DFT results

OH-terminated amorphous SiO2 (4.1 OH nm⁻²), reaction O-H* + Mo(C6H6)2 → O-Mo(C6H6)(C6H6·H)* at a full inhibitor layer of bis(dimethylamino)dimethylsilane (bound by SiMe2(NMe2)2 + H* → SiC4H12N* + C2H7N; 2.1 per nm²), less one molecule per cell,, 1.45 nm² cell, gas at 10 Pa / transition-state theory on rev-vdW-DF2//r2SCAN+rVV10 (remark: not checked against measurements; a spectator ligand has slipped on or left its metal; a structure isn't fully relaxed; one patch of a glass that a learned potential made; the product can fall back, so it assumes a further step that takes 1 s; the reference layer relaxed to a lower form; the slab has a lower form; with estimated vibrations) / log10(r_net / s⁻¹) per site at 150 °C, competing reactions neglected: -15.9 / log10(r_net / s⁻¹) per site at 250 °C, competing reactions neglected: -13.1 / log10(r_net / s⁻¹) per site at 350 °C, competing reactions neglected: -12.5